Simulation summary

Be<sub>2</sub>CoMn in Fm-3m, (110) face, 5.6 Å thick film by DFT-PBEsol => net moment 0.91 μB per atom
C<sub>4</sub>RuSc<sub>3</sub> in Immm, (100) face, 4.9 Å thick film by DFT (LDA) (remark: doubtful: it includes the strain energy of another functional's geometry) => surface energy 2.74 J/m²
Al<sub>6</sub>HfNb in C2/m, (010) face, 7.8 Å thick film by DFT-PBE => density of states within about 0.2 eV of the Fermi level 0.595 states/eV per atom
N<sub>2</sub>ScY in P4/mmm, (110) face, 9.4 Å thick film by DFT-PBE (remark: doubtful: it includes the strain energy of another functional's geometry) => surface energy 0.86 J/m²
Nb2MoSi6 in C222, (001) surface, 6.5 Å film by DFT-r2SCAN => work function 3.91 eV
FeRuS<sub>4</sub> in P2/m, neutral Fe vacancy (V<sub>Fe</sub>), 24-atom supercell, +1.5% in-plane biaxial strain, (010)-oriented in the ordered crystal's frame, pure-element reservoirs by PET-OMat-S (machine-learned potential) => defect formation energy 2.11 eV
Cr2FeRuN in P4/mmm by DFT-PBE (remark: doubtful) => density of states within about 0.4 eV of the Fermi level 1.133 states/eV per atom
AlBiGaSb in R3m, (11-20) face, 9.0 Å thick film by DFT-PBEsol => ionization potential 4.49 eV